Within DFT (r2SCAN), an O atom (bonded to 4 In; 2.90 Å from the defect) at an O vacancy holding two H (charge +2; as one H on metal and a hydroxyl; the missing O was bonded to 3 In and 1 Zn; nearest metals Zn at 1.9 Å, In at 2.1 Å, In at 2.2 Å, In at 2.4 Å and In at 3.6 Å) in amorphous In-Ga-Zn oxide (In:Ga:Zn = 4:1:1) (remark: such values missed their lab check; a learned potential made the glass) is found to have a quadrupole coupling C_Q of ¹⁷O of 1.41 MHz and a field-gradient asymmetry η of 0.59.
Within LAK on r²SCAN geometries, an O atom (bonded to 3 In at 2.09 to 2.12 Å) in amorphous phase of In-Ga-Zn-O with 2:1:2 cation stoichiometry (quenched structure 2, no defects) (remark: such values missed their lab check; a learned potential made the glass) is found to have a quadrupole coupling C_Q of ¹⁷O of 3.82 MHz.